First-principles data

* a-HfO₂, surface OH number density = 6.7 per nm², etch step *Hf + *OH + HCl(g) + H2O(g) → *Hf-Cl + H2O(g) + H2O(g) (HCl turning OH into H2O, with H2O as the proton's relay), A = 1.19 nm² per surface cell: r2SCAN+rVV10 (remark: one patch of a glass that a learned potential made) bond distance of the new Hf–Cl bond in the final state 2.50 angstrom